formula  space group  system  functional  remark  result
PbSn5Te6  C2/m  (010) surface, 6.7 Å film  SCAN+rVV10  doubtful: it includes the strain energy of another functional's geometry  surface energy σ 0.56 J/m²
Cd2Hg2ZnS5  Cm  (010) surface, 8.1 Å film  DFT-HSE06  -  E_vac − E_CBM 4.18 eV
åkermanite (Ca2MgSi2O7)  -  point defect Cu_Mg, site fraction 1/4  DFT-r2SCAN  -  total spin moment m_s of the cell 1 μB; highest spin magnetic moment among all atomic sites 0.704 μB
rhombohedral MgNi2In4 (10-11)  R-3m  11.1 Å thin film  WC  -  DOS within ~0.2 eV of E_F 0.557 states/eV per atom
L12 AuCu3  -  point defect Nb_Cu, site fraction 1/24  DFT-HSE06  -  substitutional energy 1.39 eV
cubic Cs2PbGeBr6  Fm-3m  point defect Se_Br, x_Se = 4.17%  DFT-r2SCAN  -  calculated largest energy gap near the Fermi level 1.211 eV; calculated E_gap (HOMO-LUMO) 0.000 eV
trigonal CsLaSnF6  P321  -  DFT-r2SCAN  doubtful  electron effective mass 1.73 m_0
CoRh2Te4  -  (001) film, ~12 Å thick, indexed on the ordered crystal's axes, outermost Te replaced by S  HISS  doubtful: this k-mesh is coarse for a metal  vacuum work function 5.46 eV
IrCuAl2  Cmme  (110) surface, 8.6 Å film  rev-vdW-DF2  -  vacuum work function 5.03 eV
tetragonal Hf6MoAl (100)  I4/mmm  4.5 Å thin film  DFT-HSE06  -  vacuum work function 4.09 eV
Ga6Al2P3As5  Pm  -  GW (G₀W₀@PBEsol)  -  calculated largest energy gap near the Fermi level 1.657 eV; calculated E_gap (HOMO-LUMO) 1.657 eV
YNi4Ga6  P-6m2  neutral Ni vacancy (8-fold site), 33-atom cell, from the pure elements  DFT-PBEsol  -  defect formation energy 1.32 eV